Simulation summary

Crystal & Space group & Case & Method & Result \\
\hline
YIn$_{7}$ & Fm-3m & - & DFT-r2SCAN & colour CIELAB (L*) 92; colour CIELAB (a*) 0.00; colour CIELAB (b*) 2; colour CIELAB (C*) 2 \\
ScMo$_{2}$B$_{2}$ & P4/mbm & - & DFT-r2SCAN & resistivity times mean free path along worst axis 18.4 ×10⁻¹⁶ Ω m² \\
Ca$_{2}$Pt$_{5}$Si$_{2}$ & P4/mmm & - & DFT-r2SCAN & absorption of a small sphere in water (400 to 700 nm) 16 μm²/μm³; absorption of a small sphere in water (700 to 1350 nm) 3.7 μm²/μm³ \\
Ra$_{2}$CrH$_{6}$ & Fm-3m & - & DFT-r2SCAN & magnetisation 0.25 T; spin polarisation at Fermi level -39 % \\
Sn3TeSe6 & P21/m & - & r2SCAN+rVV10 & elastic constant (C44) 9.0 GPa; elastic constant (C55) 11.8 GPa; elastic constant (C66) 21.6 GPa; elastic constant (C15) 0.9 GPa; elastic constant (C25) 1.8 GPa; elastic constant (C35) -6.0 GPa \\
MoFe4Ru & F-43m & - & DFT-r2SCAN & states at the Fermi level per eV per atom of its element (Mo 4d) 1.30; states at the Fermi level per eV per atom of its element (Fe 3d) 0.92; states at the Fermi level per eV per atom of its element (Ru 4d) 1.29 \\
La$_{2}$Au & Cmc2$_{1}$ & - & DFT-r2SCAN & plasma frequency 2.69 eV; rms Fermi velocity 3.11 ×10⁵ m/s; resistivity times mean free path 22.1 ×10⁻¹⁶ Ω m²; lowest plasma frequency 2.22 eV; highest plasma frequency 3.34 eV; resistivity times mean free path along best axis 15.0 ×10⁻¹⁶ Ω m² \\
chromium sulfide chloride (CrSCl) & R3m & - & r2SCAN+rVV10 & hole mass (in the ab plane) 3.2 m_e; hole mass (along c) 4.8 m_e \\
Cs$_{4}$SrF$_{6}$ & R-3c & - & DFT-r2SCAN & energy above hull 27 meV/atom; cohesive energy 4.10 eV/atom; density 4.49 g/cm³ \\
HfVIrAl & F-43m & - & DFT-r2SCAN & Curie temperature 612 K; mean field temperature 794 K; Curie Weiss temperature 794 K; magnon bandwidth 235 meV; spin wave stiffness 431 meV Å²; exchange stiffness 8.2 pJ/m \\
C$_{6}$H$_{8}$CuN$_{6}$O$_{8}$ & P2$_{1}$/c & - & r2SCAN+rVV10 & electron density of states mass 16 m_e; effective density of conduction states at 300 K 1.5e+21 per cm³; distance to the next conduction band of its spin 0.00 eV; distance to the conduction bottom of the other spin 0.65 eV; hole mass 15 m_e; hole density of states mass 13 m_e \\
ordered PtSe$_{0.5}$S$_{1.5}$ & C2/m & - & r2SCAN+rVV10 & electron mass (along b) 0.40 m_e; electron mass (at 5° from c) 0.60 m_e; electron mass (at 5° from the normal to the bc plane) 1.4 m_e \\
V$_{14}$MoRh & P4/mmm & - & DFT-r2SCAN & magnetisation 0.086 T; spin polarisation at Fermi level -18 % \\
CsNa₂CeI₆ & R3, no. 146 & - & r2SCAN+U shifted to the HSE06 gap & onset of direct absorption at 1 per μm 4.65 eV; calculated onset above band gap 0.46 eV; onset of direct absorption at 10 per μm 5.56 eV; direct absorption at 589 nm 0.00 per μm; efficiency of an ideal solar cell 0.5 μm thick by direct absorption 0.0 % \\
CaMn$_{2}$Bi$_{2}$ & P2$_{1}$/m & - & DFT-r2SCAN & net magnetic moment 0.0 μB per atom \\
CaBiSbO6 & P-31c & - & DFT-r2SCAN & hole mass (in the ab plane) 9.8 m_e; hole mass (along c) 2.5 m_e \\
Rb₃Ho₃US₈ & R3̄m, no. 166 & - & r2SCAN+rVV10 & hole mass (in the ab plane) 10 m_e \\
TiTeSe & P3m1 & - & r2SCAN+rVV10 & mean interband ε2 from 800 to 2500 nm 21 \\
Pd$_{4}$Ag$_{3}$Au & I4/mmm & - & DFT-r2SCAN & mean Bader basin volume (Pd) 16.1 Å³; mean Bader basin volume (Ag) 15.3 Å³; mean Bader basin volume (Au) 17.9 Å³ \\
NaCrGeS$_{3}$ & P2$_{1}$/m & - & r2SCAN+rVV10 & mean electron effective mass 2.00 electron masses \\
Ca$_{2}$ZnWO$_{6}$ & C2/m & - & r2SCAN shifted to the HSE06 gap & onset of direct absorption at 1 per μm 4.66 eV; calculated onset above band gap 0.12 eV; onset of direct absorption at 10 per μm 4.93 eV; direct absorption at 589 nm 0.00 per μm; efficiency of an ideal solar cell 0.5 μm thick by direct absorption 0.0 % \\
Y$_{2}$Ag$_{3}$Zn & Fmmm & - & DFT-r2SCAN & formation energy -0.3 eV per atom \\
Hf$_{3}$Rh$_{4}$Cu & Pmmm & - & DFT-r2SCAN & absorption of a small sphere in water (400 to 700 nm) 11 μm²/μm³; absorption of a small sphere in water (700 to 1350 nm) 5.4 μm²/μm³ \\
Cm$_{2}$Ni$_{2}$Cu & Immm & - & DFT-r2SCAN & plasma frequency 2.83 eV; rms Fermi velocity 3.23 ×10⁵ m/s; resistivity times mean free path 21.4 ×10⁻¹⁶ Ω m²; lowest plasma frequency 2.38 eV; highest plasma frequency 3.15 eV; resistivity times mean free path along best axis 18.0 ×10⁻¹⁶ Ω m² \\
LaFeP & P4/nmm & - & r2SCAN+rVV10 & reflectance (450 nm) 41 %; reflectance (550 nm) 49 %; reflectance (633 nm) 51 %; reflectance (650 nm) 53 % \\
Ca$_{2}$ScGaTe$_{5}$ & Cmc2$_{1}$ & - & DFT-HSE06 & calculated band gap 1.3 eV \\
Sr2InWO6 & P21/c & - & r2SCAN+U shifted to the HSE06 gap & refractive index at long wavelengths 2.11; electronic permittivity 4.46; refractive index at 589 nm 2.07; birefringence at long wavelengths 0.034; birefringence at 589 nm 0.099; onset of direct absorption at 1 per μm 1.86 eV \\
Rb$_{2}$PdC$_{2}$ & P-3m1 & - & DFT-r2SCAN & distance to the next valence band 0.00 eV \\
Ni$_{2}$AlO$_{2}$(BO$_{3}$) & Pbam & - & r2SCAN+U & field gradient Vzz (Al) 2.03 ×10²¹ V/m²; field gradient's asymmetry (Al) 0.83; quadrupole coupling size (Al) 7.20 MHz; highest NQR line (Al) 1.96 MHz; field gradient Vzz (B) 2.66 ×10²¹ V/m²; field gradient's asymmetry (B) 0.05 \\
Li$_{3}$Mn$_{2}$TiSe$_{6}$ & C2/m & - & DFT-r2SCAN & net magnetic moment 0.8 μB per atom \\
BaPd$_{2}$InGa & P4/nmm & - & DFT-r2SCAN & unscreened plasma energy of free electrons 4.79 eV; least unscreened plasma energy over polarisations 3.76 eV; lowest plasmon 10.80 eV; plasmonic quality −ε1/ε2 at 633 nm 0.96; sunlight absorbed by an opaque piece 33 %; daylight through a 10 nm film 39 % \\
LaRh2Sn2 & P4/nmm & 119Sn Mössbauer spectrum & DFT-r2SCAN & mean isomer shift against CaSnO3 or SnO2 1.66 mm/s \\